{"formula": "amorphous InGaZnO4 generated with a cooling rate of 3 K/ps", "case": "O atom (bonded to 1 In, 1 Ga and 2 Zn; 3.85 Å from the defect) at interstitial H (charge -1; as H on metal; nearest metals Zn at 1.7 Å, Zn at 1.9 Å, In at 2.2 Å, Ga at 2.7 Å and Ga at 3.1 Å)", "xc": "LAK on r²SCAN geometries", "remark": "such values missed their lab check; a learned potential made the glass; usually not the lowest form at this charge; includes a lasting rearrangement of the glass", "quadrupole coupling C_Q of ¹⁷O [MHz]": 2.44}